{"formula": "Bi2InTe", "sg": "P-1", "xc": "r2SCAN-L", "calculated bandgap energy [eV]": 0.00}
{"formula": "Ag2Ca3", "sg": "P-3m1", "xc": "r²SCAN", "cell parameter a [angstrom]": 5.201, "cell length c [angstrom]": 6.359, "density [g/cm³]": 3.746, "average nearest-neighbor distance [angstrom]": 3.142}
{"formula": "AsSe2Tl", "sg": "R3m", "xc": "MACE-MPA-0 (machine-learned potential)", "bulk modulus [GPa]": 29}
{"formula": "As2CdSi", "sg": "P-4m2", "xc": "PBEsol", "remark": "without LO-TO splitting", "highest-frequency Γ mode without LO–TO splitting [cm^-1]": 407}